Computed values

The (110) surface of Ti3Ru [Fm-3m] (6.6 Å film) was studied in DFT (r2SCAN), where its average DOS within approximately ±0.2 eV of the Fermi level equals 0.916 states/eV per atom, its degree of spin polarisation around EF equals 1.31 % and its max. atomic spin moment ms equals 1.263 μB.
A neutral Ni-on-Ti antisite (site 2 of 2) in Ti3Ni4As4 [I-42m] (33-atom cell, from the pure elements) was studied in DFT (r2SCAN), where its energy of formation equals 3.4 eV.
Within rev-vdW-DF2, orthorhombic W2B3(100) surface [Imm2] (12.1 Å film) is found to have a work function of 5.3 eV.
tetragonal Ru5GeSi4(110) surface [P4/mmm] (4.1 Å film) was studied in DFT-PBEsol, where its average DOS within approximately ±0.2 eV of the Fermi level equals 0.815 states/eV per atom.